First-principles data

r2SCAN+rVV10 predicts that K₃Pd₃As₂ (R3̄m) has a zz component of the As electric-field-gradient tensor in its principal axis system of -5.78 ×10²¹ V/m², an As quadrupolar asymmetry parameter ηQ of 0.00, a modulus of the arsenic nuclear quadrupole coupling e²Qq/h of 43.5 MHz and a position of the highest-frequency peak in the arsenic NQR spectrum of 21.7 MHz. r2SCAN meta-GGA gives Sc₄CoAl₃ (P4/mmm) a zz component of the Co electric-field-gradient tensor in its principal axis system of 0.27 ×10²¹ V/m², a Co quadrupolar asymmetry parameter ηQ of 0.00, a modulus of the cobalt nuclear quadrupole coupling e²Qq/h of 2.79 MHz and a position of the highest-frequency peak in the cobalt NQR spectrum of 0.597 MHz. r2SCAN+U predicts that MnZrSnO6 (P42nm) has a zz component of the Mn electric-field-gradient tensor in its principal axis system of -0.60 ×10²¹ V/m², a Mn quadrupolar asymmetry parameter ηQ of 0.97, a modulus of the manganese nuclear quadrupole coupling e²Qq/h of 4.75 MHz, a position of the highest-frequency peak in the manganese NQR spectrum of 1.26 MHz, a zz component of the Zr electric-field-gradient tensor in its principal axis system of 6.82 ×10²¹ V/m² and a Zr quadrupolar asymmetry parameter ηQ of 0.46. r2SCAN meta-GGA predicts that MgHfCuIn (P4mm) has a zz component of the In electric-field-gradient tensor in its principal axis system of -7.07 ×10²¹ V/m², an In quadrupolar asymmetry parameter ηQ of 0.00, a modulus of the indium nuclear quadrupole coupling e²Qq/h of 132 MHz and a position of the highest-frequency peak in the indium NQR spectrum of 22.0 MHz. r2SCAN+rVV10 predicts that RbGd₂CuSe₄ (Cmcm) has a zz component of the Rb electric-field-gradient tensor in its principal axis system of -1.36 ×10²¹ V/m², a Rb quadrupolar asymmetry parameter ηQ of 0.67, a modulus of the rubidium nuclear quadrupole coupling e²Qq/h of 4.40 MHz, a position of the highest-frequency peak in the rubidium NQR spectrum of 2.36 MHz, a zz component of the Gd electric-field-gradient tensor in its principal axis system of 1.74 ×10²¹ V/m² and a Gd quadrupolar asymmetry parameter ηQ of 0.11. r2SCAN meta-GGA predicts that SrTiNbIr2 (I-4m2) has a zz component of the Sr electric-field-gradient tensor in its principal axis system of 4.73 ×10²¹ V/m², a Sr quadrupolar asymmetry parameter ηQ of 0.00, a modulus of the strontium nuclear quadrupole coupling e²Qq/h of 34.9 MHz, a position of the highest-frequency peak in the strontium NQR spectrum of 5.82 MHz, a zz component of the Ti electric-field-gradient tensor in its principal axis system of 5.28 ×10²¹ V/m² and a Ti quadrupolar asymmetry parameter ηQ of 0.00. r2SCAN+rVV10 predicts that Ag3BrCl3 (P21/m) has a zz component of the Br electric-field-gradient tensor in its principal axis system of 38.4 ×10²¹ V/m², a Br quadrupolar asymmetry parameter ηQ of 0.81, a modulus of the bromine nuclear quadrupole coupling e²Qq/h of 286 MHz and a position of the highest-frequency peak in the bromine NQR spectrum of 158 MHz. r2SCAN meta-GGA predicts that SrAg₂Ga (P6₃/mmc) has a zz component of the Sr electric-field-gradient tensor in its principal axis system of -4.21 ×10²¹ V/m², a Sr quadrupolar asymmetry parameter ηQ of 0.00, a modulus of the strontium nuclear quadrupole coupling e²Qq/h of 31.1 MHz, a position of the highest-frequency peak in the strontium NQR spectrum of 5.18 MHz, a zz component of the Ag electric-field-gradient tensor in its principal axis system of 11.1 ×10²¹ V/m² and an Ag quadrupolar asymmetry parameter ηQ of 0.00.